First-principles data

compound; space group; system; theory; remark; result; measured
ZrV2Se4; Cm, no. 8; -; PBEsol+DMFT; -; theoretical band gap 0.6 eV; -
cesium cyanide; R3m, no. 160; -; HSE06; -; formation energy -0.3 eV per atom; CsCN (Pm-3m): formation enthalpy = -27 kcal/mol (298 K)
C2ZnN2Se2; P21/c, no. 14; -; LDA; -; electron effective mass 1.05 electron masses; -
TaTiPt2; P4/mmm, no. 123; keeping the TaTiRu2 lattice; LAK; -; theoretical band gap 0.0 eV; -
ZrTeFI; P1, no. 1; -; r²SCAN+D3(BJ); -; energy relative to the R3m order with 40% unlike pairs 11.93 meV/atom; -
Zr2S; P63/mmc; at 5 GPa; r2SCAN; -; density of states within about 0.2 eV of the Fermi level 0.378 states/eV per atom; -
NbPtS2Te2; P2/m, no. 10; -; r²SCAN+rVV10; doubtful: it relaxed to a cell whose proportions differ from the given one's by over 8%; density of states within about 0.2 eV of the Fermi level 0.673 states/eV per atom; -
Mn2SeTe; P3m1; on the lattice of Cd2SeTe; r2SCAN; -; bulk modulus 31 GPa; -
TaMoRuRh5; Pmm2, no. 25; keeping the TaMoRuCo5 lattice; PBEsol; -; theoretical band gap 0.0 eV; -
AuZnBi; Cmcm, no. 63; -; OFR2; -; density of states within about 0.2 eV of the Fermi level 0.314 states/eV per atom; -
Hf4IrRh3As4; P-43m, no. 215; -; r2SCAN; -; electron effective mass 0.14 electron masses; -
C18H12N4; P-1, no. 2; +1.5% (001) biaxial strain; DD-r²SCANH; -; theoretical smallest direct gap 3.327 eV; -